Calculated properties

## NaCaUCl6 (P3)
r²SCAN+rVV10 results
modulus of rigidity (G): 21.4 GPa
tensile modulus: 55.6 GPa

## Li3MgNbO5 (C2/c)
r²SCAN+U results
ΔEf: -2.8 eV atom⁻¹

## (Se8)(SI2)2 (P1)
r²SCAN+rVV10 results
ρ: 4.40 g cm⁻³
E_hull (compound itself excluded from the hull): 99 meV per atom
atomisation energy per atom: 2.30 eV atom⁻¹

## NaOH (C2/c)
DFT (PBE) results
ρ: 1.88 g cm⁻³
E_hull (compound itself excluded from the hull): 21 meV per atom
atomisation energy per atom: 3.46 eV atom⁻¹
experiment: NaOH (Cmcm): density 2.03 g/cm³, cohesive energy 999.75 kJ/mol, or 3.4539 eV per atom (enthalpy of atomisation at 298.15 K)